Task: estimate the rVV10 result for a FeB-type ZrSi(010) slab (film thickness 5.7 Å) (remark: doubtful: it includes the strain energy of another functional's geometry).
Answer: surface energy per unit area 1.91 J m-2

Q: What does DFT (PBEsol) give for a FeNi(10-10) slab [R-3m] (film thickness 4.3 Å)?
A: The surface energy per unit area is 2.61 J m-2.

Q: What does DFT (PBE) give for a ZrN(10-10) slab [P63/mmc] (film thickness 11.0 Å) (remark: doubtful: it includes the strain energy of another functional's geometry)?
A: The surface energy per unit area is 2.27 J m-2.

Q: What does rigid-ion Morse (force field) give for a TiSiO4(010) slab [Cmmm] (film thickness 6.3 Å)?
A: The surface energy per unit area is 1.53 J m-2.

Task: estimate the DFT (PBE) result for an ordered PbSe0.5Te0.5(11-20) slab [R-3m] (film thickness 8.9 Å) (remark: doubtful: it includes the strain energy of another functional's geometry).
Answer: surface energy per unit area 0.23 J m-2

Q: What does DFT (PBE) give for an ordered In0.5Al0.5N(010) slab [Pmc21] (film thickness 11.5 Å) (remark: doubtful: it includes the strain energy of another functional's geometry)?
A: The surface energy per unit area is 1.49 J m-2.

Q: What does DFT-LDA give for an ordered AlP0.2As0.8(100) slab [I-4] (film thickness 17.8 Å) (remark: doubtful: it includes the strain energy of another functional's geometry)?
A: The surface energy per unit area is 1.54 J m-2.

Q: What does DFT (PBEsol) give for an IrRu(11-20) slab [R-3m] (film thickness 4.1 Å) (remark: doubtful: it includes the strain energy of another functional's geometry)?
A: The surface energy per unit area is 3.29 J m-2.

Task: estimate the DFT (PBEsol) result for the (100) surface of Pb3CdTe4 [C2/m] (14.6 Å film).
Answer: surface energy per unit area 0.41 J m-2

Q: What does MACE-MPA-0 (machine-learned potential) give for a Hf2MgN3I(110) slab [P4/mmm] (film thickness 6.7 Å)?
A: The surface energy per unit area is 0.66 J m-2.

Q: What does DFT (PBEsol) give for a FeLiN(11-20) slab [P63mc] (film thickness 8.8 Å) (remark: doubtful)?
A: The surface energy per unit area is 1.68 J m-2.

Task: estimate the DFT (PBE) result for a BiSn(001) slab [Cmce] (film thickness 13.0 Å) (remark: doubtful: it includes the strain energy of another functional's geometry).
Answer: surface energy per unit area 0.39 J m-2

Q: What does MEAM (force field) give for a PtNi(11-20) slab [R-3m] (film thickness 8.0 Å)?
A: The surface energy per unit area is 2.10 J m-2.

Task: estimate the SevenNet-0 (machine-learned potential) result for the (100) surface plane of anatase (TiO2) (film thickness 5.7 Å).
Answer: surface energy per unit area 0.58 J m-2
As measured, TiO2 (anatase, I41/amd) has a mean surface energy of 0.7 J/m².

Q: What does rev-vdW-DF2 give for a BiNa3(110) slab [Fm-3m] (film thickness 8.1 Å) (remark: doubtful: it includes the strain energy of another functional's geometry)?
A: The surface energy per unit area is 0.44 J m-2.

Q: What does PET-OMAD-S (machine-learned potential) give for a Si2CGe(100) slab [Pmn21] (film thickness 3.4 Å)?
A: The surface energy per unit area is 1.05 J m-2.